Simulation summary

With DFT (PBEsol), we obtain for rutile-type TiO<sub>2</sub> with 2 Al and 2 Ta substituted on the Ti sublattice per 8-formula-unit cell (lowest arrangement found, stress-free, space group Imma, the ideal rutile cell's axes a ≤ b) (remark: the same calculation in r2SCAN+rVV10 missed its lab check; undoped rutile TiO2 comes out much too soft) a soft-mode frequency ω<sub>s</sub> in the a direction of 122 1/cm, a soft-mode frequency (E ∥ b) of 122 1/cm, a polar soft-mode frequency ω<sub>SM</sub> along c of 113 1/cm, a soft-mode dielectric strength normalised to the sum over all polar phonons (E ∥ a) of 0.39, a ratio of the soft-mode dielectric strength to the ionic permittivity along b of 0.39 and a soft-mode fraction of the ionic dielectric constant along c of 0.64.
With DFT-LDA, we obtain for SrO in the rock-salt structure (stress-free, space group Fm-3m, pseudocubic axes a ≤ b ≤ c) (remark: the same calculation in r2SCAN+rVV10 missed its lab check) a soft-mode frequency ω<sub>s</sub> in the a direction of 216 1/cm, a soft-mode frequency (E ∥ b) of 216 1/cm, a polar soft-mode frequency ω<sub>SM</sub> along c of 216 1/cm, a soft-mode dielectric strength normalised to the sum over all polar phonons (E ∥ a) of 1, a ratio of the soft-mode dielectric strength to the ionic permittivity along b of 1 and a soft-mode fraction of the ionic dielectric constant along c of 1.
With DFT-LDA, we obtain for MgO in the rock-salt structure ((001) thin film with in-plane lattice fixed to that of VN, I4/mmm structure, pseudocubic frame with a ≤ b) (remark: the same calculation in r2SCAN+rVV10 missed its lab check; r2SCAN+rVV10 missed a lab check of how strain shifts anatase's soft mode) a soft-mode frequency ω<sub>s</sub> in the a direction of 509 1/cm, a soft-mode frequency (E ∥ b) of 509 1/cm, a polar soft-mode frequency ω<sub>SM</sub> along c of 339 1/cm, a soft-mode dielectric strength normalised to the sum over all polar phonons (E ∥ a) of 1, a ratio of the soft-mode dielectric strength to the ionic permittivity along b of 1 and a soft-mode fraction of the ionic dielectric constant along c of 1.
With r2SCAN+rVV10, we obtain for the anatase polymorph of TiO<sub>2</sub> with 1 Al and 1 V incorporated substitutionally at Ti sites for every 16 formula units (energetically preferred among sampled configurations, mechanically free, P1 structure, axes a ≤ b of the anatase parent cell) (remark: this method missed its lab check; the cell is polar, so this may be a frozen ferroelectric's response) a soft-mode frequency ω<sub>s</sub> in the a direction of 212 1/cm, a soft-mode frequency (E ∥ b) of 263 1/cm, a polar soft-mode frequency ω<sub>SM</sub> along c of 333 1/cm, a soft-mode dielectric strength normalised to the sum over all polar phonons (E ∥ a) of 0.12, a ratio of the soft-mode dielectric strength to the ionic permittivity along b of 0.39 and a soft-mode fraction of the ionic dielectric constant along c of 0.10.
With DFT-LDA, we obtain for SrHfO<sub>3</sub> perovskite (Pnma phase, (001) film biaxially strained by 0%, pseudocubic setting with a ≤ b) (remark: the same calculation in r2SCAN+rVV10 missed its lab check; r2SCAN+rVV10 missed a lab check of how strain shifts anatase's soft mode) a soft-mode frequency ω<sub>s</sub> in the a direction of 190 1/cm, a soft-mode frequency (E ∥ b) of 129 1/cm, a polar soft-mode frequency ω<sub>SM</sub> along c of 190 1/cm, a soft-mode dielectric strength normalised to the sum over all polar phonons (E ∥ a) of 0.19, a ratio of the soft-mode dielectric strength to the ionic permittivity along b of 0.24 and a soft-mode fraction of the ionic dielectric constant along c of 0.19.
With DFT (PBEsol), we obtain for a superlattice built from repeated rutile TiO<sub>2</sub>/SnO<sub>2</sub> (110) bilayers (3 and 1 cation planes in turn, stress-free, space group P1, the ideal rutile cell's axes a ≤ b) (remark: the same calculation in r2SCAN+rVV10 missed its lab check; the rutile cell can't hold a distortion that may lower it; the cell is polar, so this may be a frozen ferroelectric's response; undoped rutile TiO2 comes out much too soft) a soft-mode frequency ω<sub>s</sub> in the a direction of 53 1/cm, a soft-mode frequency (E ∥ b) of 53 1/cm, a polar soft-mode frequency ω<sub>SM</sub> along c of 53 1/cm, a soft-mode dielectric strength normalised to the sum over all polar phonons (E ∥ a) of 0.14, a ratio of the soft-mode dielectric strength to the ionic permittivity along b of 0.13 and a soft-mode fraction of the ionic dielectric constant along c of 0.60.
Calculations on TiO<sub>2</sub> anatase ((100) film at +1% biaxial strain, space group Imma, the ideal anatase cell's axes) with DFT (PBEsol) (remark: the same calculation in r2SCAN+rVV10 missed its lab check; r2SCAN+rVV10 missed a lab check of how strain shifts anatase's soft mode) yield a soft-mode frequency ω<sub>s</sub> in the a direction of 244 1/cm, a soft-mode frequency (E ∥ b) of 200 1/cm, a polar soft-mode frequency ω<sub>SM</sub> along c of 318 1/cm, a soft-mode dielectric strength normalised to the sum over all polar phonons (E ∥ a) of 0.78, a ratio of the soft-mode dielectric strength to the ionic permittivity along b of 0.89 and a soft-mode fraction of the ionic dielectric constant along c of 1.
With DFT (PBEsol), we obtain for rutile TiO2 with 2 Mg for Ti and 2 O vacancies in 8 formula units (lowest arrangement found, stress-free, space group P1, the ideal rutile cell's axes a ≤ b) (remark: the same calculation in r2SCAN+rVV10 missed its lab check; the rutile cell is probably only metastable; undoped rutile TiO2 comes out much too soft) a soft-mode frequency ω<sub>s</sub> in the a direction of 256 1/cm, a soft-mode frequency (E ∥ b) of 126 1/cm, a polar soft-mode frequency ω<sub>SM</sub> along c of 421 1/cm, a soft-mode dielectric strength normalised to the sum over all polar phonons (E ∥ a) of 0.10, a ratio of the soft-mode dielectric strength to the ionic permittivity along b of 0.15 and a soft-mode fraction of the ionic dielectric constant along c of 0.17.
Calculations on a superlattice built from repeated rutile TiO<sub>2</sub>/GeO<sub>2</sub> (100) bilayers (alternating 3 and 3 cation planes, zero stress, space group P2/m, ideal rutile axes) with DFT (PBEsol) (remark: the same calculation in r2SCAN+rVV10 missed its lab check; undoped rutile TiO2 comes out much too soft) yield a soft-mode frequency ω<sub>s</sub> in the a direction of 253 1/cm, a soft-mode frequency (E ∥ b) of 196 1/cm, a polar soft-mode frequency ω<sub>SM</sub> along c of 72 1/cm, a soft-mode dielectric strength normalised to the sum over all polar phonons (E ∥ a) of 0.85, a ratio of the soft-mode dielectric strength to the ionic permittivity along b of 0.34 and a soft-mode fraction of the ionic dielectric constant along c of 0.57.
Calculations on a (001) superlattice of rutile TiO2 and SnO2 (3 and 3 cation planes in turn, stress-free, space group Amm2, the ideal rutile cell's axes a ≤ b) with DFT-LDA (remark: the same calculation in r2SCAN+rVV10 missed its lab check; the cell is polar, so this may be a frozen ferroelectric's response; undoped rutile TiO2 comes out much too soft) yield a soft-mode frequency ω<sub>s</sub> in the a direction of 72 1/cm, a soft-mode frequency (E ∥ b) of 72 1/cm, a polar soft-mode frequency ω<sub>SM</sub> along c of 365 1/cm, a soft-mode dielectric strength normalised to the sum over all polar phonons (E ∥ a) of 0.33, a ratio of the soft-mode dielectric strength to the ionic permittivity along b of 0.33 and a soft-mode fraction of the ionic dielectric constant along c of 0.81.
With DFT (PBEsol), we obtain for perovskite SrTiO3 with 2 Y for Sr and 2 Al for Ti in 8 formula units (one quasi-random cell, stress-free, space group P1, pseudocubic axes a ≤ b ≤ c) (remark: the same calculation in r2SCAN+rVV10 missed its lab check; the cell is polar, so this may be a frozen ferroelectric's response; omits the quantum motion that keeps real SrTiO3 non-polar) a soft-mode frequency ω<sub>s</sub> in the a direction of 117 1/cm, a soft-mode frequency (E ∥ b) of 69 1/cm, a polar soft-mode frequency ω<sub>SM</sub> along c of 69 1/cm, a soft-mode dielectric strength normalised to the sum over all polar phonons (E ∥ a) of 0.11, a ratio of the soft-mode dielectric strength to the ionic permittivity along b of 0.12 and a soft-mode fraction of the ionic dielectric constant along c of 0.25.
With r2SCAN+rVV10, we obtain for Ruddlesden-Popper Sr4Ti3O10 with 1 Zr for Ti in 2 formula units (stress-free, space group C2/m, the ideal Ruddlesden-Popper cell's axes a ≤ b) (remark: this method missed its lab check) a soft-mode frequency ω<sub>s</sub> in the a direction of 82 1/cm, a soft-mode frequency (E ∥ b) of 83 1/cm, a polar soft-mode frequency ω<sub>SM</sub> along c of 126 1/cm, a soft-mode dielectric strength normalised to the sum over all polar phonons (E ∥ a) of 0.26, a ratio of the soft-mode dielectric strength to the ionic permittivity along b of 0.24 and a soft-mode fraction of the ionic dielectric constant along c of 0.15.
With DFT-LDA, we obtain for TiO<sub>2</sub> (rutile phase, 8-f.u. supercell, 5 Ti replaced with Ge) (one quasi-random cell, stress-free, space group Immm, the ideal rutile cell's axes a ≤ b) (remark: the same calculation in r2SCAN+rVV10 missed its lab check; undoped rutile TiO2 comes out much too soft) a soft-mode frequency ω<sub>s</sub> in the a direction of 73 1/cm, a soft-mode frequency (E ∥ b) of 73 1/cm, a polar soft-mode frequency ω<sub>SM</sub> along c of 393 1/cm, a soft-mode dielectric strength normalised to the sum over all polar phonons (E ∥ a) of 0.18, a ratio of the soft-mode dielectric strength to the ionic permittivity along b of 0.18 and a soft-mode fraction of the ionic dielectric constant along c of 0.89.
With DFT-LDA, we obtain for Ca<sub>2</sub>HfO<sub>4</sub> (Ruddlesden-Popper) ((001) film under 0% biaxial strain, Pbca, axes of the ideal Ruddlesden-Popper cell with a ≤ b) (remark: the same calculation in r2SCAN+rVV10 missed its lab check; r2SCAN+rVV10 missed a lab check of how strain shifts anatase's soft mode) a soft-mode frequency ω<sub>s</sub> in the a direction of 89 1/cm, a soft-mode frequency (E ∥ b) of 89 1/cm, a polar soft-mode frequency ω<sub>SM</sub> along c of 191 1/cm, a soft-mode dielectric strength normalised to the sum over all polar phonons (E ∥ a) of 0.14, a ratio of the soft-mode dielectric strength to the ionic permittivity along b of 0.14 and a soft-mode fraction of the ionic dielectric constant along c of 0.27.
With DFT-LDA, we obtain for a (111) superlattice of perovskite SrTiO3 and CaHfO3 (3 and 1 cation planes in turn, stress-free, space group R3, pseudocubic axes a ≤ b ≤ c) (remark: the same calculation in r2SCAN+rVV10 missed its lab check; the cell is polar, so this may be a frozen ferroelectric's response; omits the quantum motion that keeps real SrTiO3 non-polar) a soft-mode frequency ω<sub>s</sub> in the a direction of 176 1/cm, a soft-mode frequency (E ∥ b) of 175 1/cm, a polar soft-mode frequency ω<sub>SM</sub> along c of 175 1/cm, a soft-mode dielectric strength normalised to the sum over all polar phonons (E ∥ a) of 0.28, a ratio of the soft-mode dielectric strength to the ionic permittivity along b of 0.17 and a soft-mode fraction of the ionic dielectric constant along c of 0.28.
Calculations on a perovskite cell of 4 SrTiO<sub>3</sub> units with 1 of its titanium atoms replaced by zirconium (biaxially strained (001) film, ε = +3%, space group P1, pseudo-cubic frame with a ≤ b) with DFT-LDA (remark: the same calculation in r2SCAN+rVV10 missed its lab check; for one orientation of the dopants; the cell is polar, so this may be a frozen ferroelectric's response; r2SCAN+rVV10 missed a lab check of how strain shifts anatase's soft mode; omits the quantum motion that keeps real SrTiO3 non-polar) yield a soft-mode frequency ω<sub>s</sub> in the a direction of 78 1/cm, a soft-mode frequency (E ∥ b) of 65 1/cm, a polar soft-mode frequency ω<sub>SM</sub> along c of 41 1/cm, a soft-mode dielectric strength normalised to the sum over all polar phonons (E ∥ a) of 0.18, a ratio of the soft-mode dielectric strength to the ionic permittivity along b of 0.20 and a soft-mode fraction of the ionic dielectric constant along c of 0.17.